At the r2SCAN meta-GGA level, the Sc-Hf-Zr-Ru compound Sc3HfZr2Ru6 (Immm) shows a formation energy of -0.74 eV per atom.

At the DD-RSH-CAM+SOC level, MgAlInS4 (magnesium aluminum indium sulfide) (P222) shows a theoretical band gap of 3.74 eV.

At the DFT (PBEsol) level, Sr2SiGeO6 (Fm-3m) shows a theoretical smallest direct gap of 1.354 eV.

At the mBEEF level, the Mg-Zr-Pd compound Mg3ZrPd4 (P4/mmm) shows a volume of 16.2 Å³ per atom.

According to PET-MAD-S 1.6 (machine-learned potential), the Ir-Pd-Cu-Ga compound IrPdCuGa (F-43m) (+1% biaxial strain in the (001) plane) has a lowest optical phonon at the zone centre (negative if imaginary) of 140.9 cm⁻¹.

At the SevenNet-0 (machine-learned potential) level, the Zr-Pt compound ZrPt8 (I4/mmm) (remark: without LO-TO splitting) shows a highest zone-center phonon of 141 cm⁻¹.

According to HSE06 hybrid DFT, magnesium boronitride (P4/mmm) (+1.6% biaxial strain in the (001) plane, other dimensions held) has a theoretical smallest direct gap of 1.479 eV.

At the DFT (PBEsol) level, TiIn (Pmma) (on the lattice of TiAl) shows a theoretical band gap of 0.00 eV.